K₂Ca₄Si₈O₂₁ [#2] by r²SCAN -> crystallographic density D_x 2.76 g/cm³, formation energy ΔE_cp relative to the most competing phases -3 meV per atom, cohesion energy 6.16 eV/atom
CsGaTe₂ [#15] by r2SCAN+rVV10 -> crystallographic density D_x 4.88 g/cm³, cohesion energy 3.10 eV/atom
NaMgHf₃Zr [#164] by r²SCAN -> crystallographic density D_x 7.78 g/cm³, formation energy ΔE_cp relative to the most competing phases 61 meV per atom, cohesion energy 4.54 eV/atom, total density of states (TDOS) at E_F 0.65 per eV per atom
GeRuO₃ [#148], without spin polarization by r2SCAN+U+rVV10 -> crystallographic density D_x 7.22 g/cm³
CuGaO₂ [#115] by r²SCAN -> crystallographic density D_x 5.86 g/cm³, formation energy ΔE_cp relative to the most competing phases 194 meV per atom, cohesion energy 4.42 eV/atom; vs expt.: CuGaO2 (R-3m): density 6.034 g/cm³ (X-ray)
Fe₃Co₂Al₃ [#160] by r²SCAN -> crystallographic density D_x 6.58 g/cm³, formation energy ΔE_cp relative to the most competing phases 112 meV per atom, cohesion energy 4.53 eV/atom, total density of states (TDOS) at E_F 0.31 per eV per atom
NiIn3V4O16 [C2/m] by r2SCAN+U -> crystallographic density D_x 4.63 g/cm³, formation energy ΔE_cp relative to the most competing phases 37 meV per atom
Ti₃SnC [#63] by r²SCAN -> crystallographic density D_x 5.91 g/cm³, formation energy ΔE_cp relative to the most competing phases -28 meV per atom, cohesion energy 5.69 eV/atom, total density of states (TDOS) at E_F 0.54 per eV per atom
Y2Si2O7 [P21/m] by r²SCAN -> crystallographic density D_x 4.06 g/cm³, formation energy ΔE_cp relative to the most competing phases 6 meV per atom, cohesion energy 6.91 eV/atom; vs expt.: Y2Si2O7 (phase not stated): density 4.06 g/cm³
HgBe4Te5 [I-4] by r2SCAN+rVV10 -> crystallographic density D_x 5.93 g/cm³, formation energy ΔE_cp relative to the most competing phases 18 meV per atom, cohesion energy 3.25 eV/atom
Nd₃Cu₄Ge₄ [#71] by r²SCAN -> crystallographic density D_x 7.86 g/cm³, formation energy ΔE_cp relative to the most competing phases 15 meV per atom, total density of states (TDOS) at E_F 0.21 per eV per atom
TaO(AsO₄) [#92] by r²SCAN -> crystallographic density D_x 5.11 g/cm³, formation energy ΔE_cp relative to the most competing phases 11 meV per atom, cohesion energy 5.75 eV/atom
Y₂NiCuC₂ [#139] by PBEsol -> crystallographic density D_x 5.92 g/cm³, formation energy ΔE_cp relative to the most competing phases 167 meV per atom, total density of states (TDOS) at E_F 0.68 per eV per atom
magnesite (MgCO3) [R-3c] by r2SCAN+rVV10 -> crystallographic density D_x 3.07 g/cm³, formation energy ΔE_cp relative to the most competing phases -177 meV per atom, cohesion energy 5.86 eV/atom; vs expt.: density 3.05 g/cm³ (magnesite, approximate, natural mineral), cohesive energy 2725 kJ/mol, or 5.649 eV per atom (standard enthalpy of atomisation)
AlSBr [#59] by rev-vdW-DF2 -> crystallographic density D_x 2.99 g/cm³, formation energy ΔE_cp relative to the most competing phases 155 meV per atom
Mg₉Ga₂O₁₂ [#12], without spin polarization by r²SCAN -> crystallographic density D_x 4.17 g/cm³, cohesion energy 5.15 eV/atom
SmNi₂Si₂ [#139] by r²SCAN -> crystallographic density D_x 7.06 g/cm³, formation energy ΔE_cp relative to the most competing phases -59 meV per atom, total density of states (TDOS) at E_F 0.60 per eV per atom
LaNbMoAl4 [I-4m2] by r²SCAN -> crystallographic density D_x 5.51 g/cm³, formation energy ΔE_cp relative to the most competing phases 85 meV per atom, cohesion energy 4.70 eV/atom, total density of states (TDOS) at E_F 0.32 per eV per atom
LaNd2Ir [Pnma] by r²SCAN -> crystallographic density D_x 8.40 g/cm³, formation energy ΔE_cp relative to the most competing phases -4 meV per atom, total density of states (TDOS) at E_F 0.97 per eV per atom
Y₃Sc₇O₁₄ [#1] by r²SCAN -> crystallographic density D_x 4.79 g/cm³, formation energy ΔE_cp relative to the most competing phases 28 meV per atom, cohesion energy 7.08 eV/atom, total density of states (TDOS) at E_F 0.11 per eV per atom
Hf2In2C [P63/mmc] by r²SCAN -> crystallographic density D_x 10.22 g/cm³, formation energy ΔE_cp relative to the most competing phases 32 meV per atom, cohesion energy 5.65 eV/atom, total density of states (TDOS) at E_F 0.32 per eV per atom
LuHf2ZrC2N2 [Pmma] by r²SCAN -> crystallographic density D_x 11.15 g/cm³, formation energy ΔE_cp relative to the most competing phases 23 meV per atom, cohesion energy 7.51 eV/atom, total density of states (TDOS) at E_F 0.15 per eV per atom
CsTa3Mo6Si18N36 [P-6m2] by r²SCAN -> crystallographic density D_x 4.36 g/cm³, formation energy ΔE_cp relative to the most competing phases 10 meV per atom, cohesion energy 6.07 eV/atom, total density of states (TDOS) at E_F 0.12 per eV per atom
TlSc₃S₅ [#62] by r2SCAN+rVV10 -> crystallographic density D_x 4.06 g/cm³, formation energy ΔE_cp relative to the most competing phases 0 meV per atom, cohesion energy 5.32 eV/atom
Sr₂ScAsO₆ [#225] by r²SCAN -> crystallographic density D_x 5.45 g/cm³, formation energy ΔE_cp relative to the most competing phases 28 meV per atom, cohesion energy 5.64 eV/atom
KGaS₂ [#122] by r²SCAN -> crystallographic density D_x 2.85 g/cm³, formation energy ΔE_cp relative to the most competing phases 55 meV per atom, cohesion energy 3.59 eV/atom
Ba₂Zr₇O₁₆ [#163] by r²SCAN -> crystallographic density D_x 5.89 g/cm³, formation energy ΔE_cp relative to the most competing phases 34 meV per atom, cohesion energy 7.21 eV/atom
NaSi₂N₃ [#44] by r2SCAN+rVV10 -> crystallographic density D_x 3.17 g/cm³, formation energy ΔE_cp relative to the most competing phases 99 meV per atom, cohesion energy 5.37 eV/atom
CaTeO4 [P2/c] by r²SCAN -> crystallographic density D_x 4.88 g/cm³, formation energy ΔE_cp relative to the most competing phases 30 meV per atom, cohesion energy 4.55 eV/atom
CdGaSbS [#160] by r2SCAN+rVV10 -> crystallographic density D_x 5.21 g/cm³, formation energy ΔE_cp relative to the most competing phases 14 meV per atom, cohesion energy 3.04 eV/atom
InGaN2 [P-421m] by r²SCAN -> crystallographic density D_x 6.61 g/cm³, formation energy ΔE_cp relative to the most competing phases 50 meV per atom, cohesion energy 4.03 eV/atom
Cs₂RbMg₃F₉ [#166] by r2SCAN+rVV10 -> crystallographic density D_x 4.29 g/cm³, formation energy ΔE_cp relative to the most competing phases 17 meV per atom, cohesion energy 4.61 eV/atom